DFT results

RbY2TlS4 in P-6m2, (11-20) surface, 8.0 Å film
functional: hybrid DFT (HSE06)
ionisation energy: 4.96 eV

Cd2SeTe (100) surface in #31, 8.9-Å-thick slab
functional: DFT (PBEsol)
ionisation energy: 5.48 eV

cadmium zinc oxide CdZnO2 in #33, (010) facet, 13.7-Å-thick slab
functional: DFT-LDA
ionisation energy: 6.09 eV

lithium barium calcium phosphide Li2BaCaP2 in #164, (11-20) facet, 8.8-Å-thick slab
functional: r2SCAN+SOC
ionisation energy: 3.31 eV

beryllium mercury telluride BeHg4Te5 in #8, (010) facet, 6.7-Å-thick slab
functional: hybrid DFT (HSE06)
ionisation energy: 5.41 eV

SrTeO4 in Pbcn, (001) surface, 7.6 Å film
functional: HISS
ionisation energy: 8.41 eV

rubidium gold oxide Rb4Au2O in #12, (010) facet, 10.8-Å-thick slab
functional: vdW-DF-cx
ionisation energy: 2.53 eV

Al3In2P4Sb (010) surface in #8, 4.1-Å-thick slab
functional: DFT (r2SCAN)
ionisation energy: 5.78 eV